formula; case; theory; remark; isotropic hyperfine interaction with the ²⁹Si nucleus [MHz]; silicon-29 dipolar hyperfine coupling constant (A∥ − A_iso)/2 [MHz]
Si-I; germanium-vacancy complex (Ge_Si–v_Si), charge -1, spin 3/2, about C3v symmetry, nucleus: Si with 4 Si at 2.36 to 2.37 Å, 3.94 Å from the atom with the most spin, mean of 6 alike; HSE06; "the ground state is unsure; the isotropic part lacks core polarization"; -8.62; -1.41